First-principles data

1. amorphous In-Ga-Zn-O (In:Ga:Zn = 2:1:3), O atom (bonded to 1 Ga and 2 Zn; to 1 In, 1 Ga and 2 Zn without the defect; 3.04 Å from the defect) at two interstitial H from a split H2 (charge 0; as one H on metal and a hydroxyl; the metals nearest to either H are Zn at 1.7 Å, Zn at 1.8 Å, Zn at 2.2 Å, In at 2.6 Å and In at 2.8 Å): r²SCAN (remark: not checked against measurements; a learned potential made the glass; with the core hole its sign may differ) O 1s BE shift (initial state only) vs. mean O BE of the defect-free film 0.14 eV, defect-induced initial-state shift in the O 1s binding energy of the same atom 0.01 eV
2. amorphous In-Ga-Zn oxide (In:Ga:Zn = 3:2:1), O atom (bonded to 1 In, 1 Ga and 1 Zn; 3.71 Å from the defect) at interstitial H (charge -1; as a hydroxyl; nearest metals In at 2.6 Å, In at 2.6 Å, Ga at 2.7 Å, In at 2.7 Å and Ga at 3.0 Å): r²SCAN (remark: not checked against measurements; a learned potential made the glass; it may ionize in a larger cell; metals trap two of the electrons, and in HSE06 such forms are almost never as stable as charge +1; without the cell's charged background, about 0.2 eV higher per unit of positive charge; with the core hole its sign may differ) O 1s BE shift (initial state only) vs. mean O BE of the defect-free film -0.57 eV, defect-induced initial-state shift in the O 1s binding energy of the same atom 0.07 eV